Simulation summary

vdW-DF2 predicts that Hf5N5O2 (#12) (-1% uniaxial strain along [010]) has a density of states within about 0.4 eV of the Fermi level of 0.117 states/eV per atom, an energy relative to the unstrained cell of 1.722 meV/atom and a uniaxial stress, positive in tension of -4.512 GPa.